Calculated properties

With PBEsol, we obtain for the band of the Hf-O stretch of OH bonded to Hf (the higher in wavenumber of 2 such; one mode per cell) at the reacting site before the step Hf-O-H* + SiMe3(NMe2) → Hf-O-SiMe3* + HNMe2 (earlier: HfCl4 binds at O-H and loses Cl as HCl, then H2O replaces the grafted group's Cl with OH, releasing HCl (three times)) on Q³ α-cristobalite SiO₂(101) surface (4.9 SiOH nm⁻²) (1.6 nm² cell) (remark: not checked against measurements; less sure, as it couples to atoms that were held; rough, from few k-points) an IR intensity per cell summed over both in-plane directions of 210 km/mol.

With r2SCAN+rVV10, we obtain for the band of the symmetric Mo-O stretch of OH bonded to three Mo (one mode per cell) at the reacting site before the step OH* → O* + H* (earlier: OH is adsorbed alone) on bare Mo(110) surface (1.1 nm² cell) (remark: not checked against measurements) an out-of-plane IR intensity per cell of 0.3 km/mol.